DFT results

[MACE-MPA-0 (machine-learned potential)] CaMgAg2Au3 (space group C2): GH = 24.20 GPa, aggregate Young's modulus Y (VRH) = 65.45 GPa, Poisson's ratio (Hill) = 0.352, longitudinal acoustic velocity (polycrystalline average) = 3.218 km/s, aggregate shear-wave velocity VS = 1.537 km/s, Debye characteristic temperature from elastic data = 189.1 K
[GFN1-xTB (tight binding)] SiGe11 (space group C222): GH = 34.10 GPa, aggregate Young's modulus Y (VRH) = 87.83 GPa, Poisson's ratio (Hill) = 0.288, calculated Vickers hardness (empirical relation) = 5.149 GPa, longitudinal acoustic velocity (polycrystalline average) = 4.915 km/s, aggregate shear-wave velocity VS = 2.683 km/s
[PET-OMat-S (machine-learned potential)] FeCu3 (space group Cmcm) (remark: doubtful): GH = 43.53 GPa, aggregate Young's modulus Y (VRH) = 118.3 GPa, highest zone-center phonon frequency of the computed cell = 260.8 cm^-1, Poisson's ratio (Hill) = 0.359, longitudinal acoustic velocity (polycrystalline average) = 4.814 km/s, aggregate shear-wave velocity VS = 2.257 km/s
[CHGNet 0.3.0 (machine-learned potential)] ordered Mg0.4Cd0.6S (space group I-4m2): GH = 11.85 GPa, aggregate Young's modulus Y (VRH) = 32.93 GPa, elastic modulus C11 = 56.79 GPa, elastic modulus C12 = 42.69 GPa, elastic modulus C13 = 47.33 GPa, elastic modulus C33 = 62.13 GPa
[PET-OMAD-S (machine-learned potential)] LuCuSSe (space group C2/m): GH = 27.25 GPa, aggregate Young's modulus Y (VRH) = 70.82 GPa, Poisson's ratio (Hill) = 0.299, longitudinal acoustic velocity (polycrystalline average) = 3.645 km/s, aggregate shear-wave velocity VS = 1.951 km/s, Debye characteristic temperature from elastic data = 237.9 K
[MACE-MPA-0 (machine-learned potential)] La6As3PSe2 (space group C2/m): GH = 39.55 GPa, aggregate Young's modulus Y (VRH) = 99.18 GPa, Poisson's ratio (Hill) = 0.254, longitudinal acoustic velocity (polycrystalline average) = 4.481 km/s, aggregate shear-wave velocity VS = 2.574 km/s, Debye characteristic temperature from elastic data = 277.3 K
[PET-OMat-S (machine-learned potential)] YCd4 (space group Pmma): GH = 20.44 GPa, aggregate Young's modulus Y (VRH) = 54.10 GPa, Poisson's ratio (Hill) = 0.324, longitudinal acoustic velocity (polycrystalline average) = 3.237 km/s, aggregate shear-wave velocity VS = 1.653 km/s, Debye characteristic temperature from elastic data = 191.4 K
[WC] PbLiSeF (space group P4/nmm): GH = 24.34 GPa, aggregate Young's modulus Y (VRH) = 63.41 GPa, elastic modulus C11 = 96.12 GPa, elastic modulus C12 = 37.40 GPa, elastic modulus C13 = 39.21 GPa
[MACE-MPA-0 (machine-learned potential)] Ba2BiNbO6 (space group C2/m): GH = 29.83 GPa, aggregate Young's modulus Y (VRH) = 82.94 GPa, Poisson's ratio (Hill) = 0.390, longitudinal acoustic velocity (polycrystalline average) = 4.934 km/s, aggregate shear-wave velocity VS = 2.094 km/s, Debye characteristic temperature from elastic data = 277.3 K
[MACE-MPA-0 (machine-learned potential)] MnAlSi (space group Pnma): GH = 105.7 GPa, aggregate Young's modulus Y (VRH) = 260.9 GPa, Poisson's ratio (Hill) = 0.235, longitudinal acoustic velocity (polycrystalline average) = 7.715 km/s, aggregate shear-wave velocity VS = 4.541 km/s, Debye characteristic temperature from elastic data = 656.6 K
[MACE-MPA-0 (machine-learned potential)] MnCu2Ga (space group Fm-3m), starting from the Fm-3m structure: GH = 33.84 GPa, aggregate Young's modulus Y (VRH) = 92.30 GPa, elastic modulus C11 = 123.8 GPa, elastic modulus C12 = 107.7 GPa, elastic modulus C44 = 78.41 GPa, Poisson's ratio (Hill) = 0.364
[DFT (PBEsol)] BeCd3S4 (space group P-43m): GH = 24.32 GPa, aggregate Young's modulus Y (VRH) = 65.28 GPa, elastic modulus C11 = 89.09 GPa, elastic modulus C12 = 58.89 GPa, elastic modulus C44 = 33.48 GPa